Computed values

When NaScSe2O6 (Pnma) is calculated with r²SCAN, the magnetic moment is 0.00 μB per atom.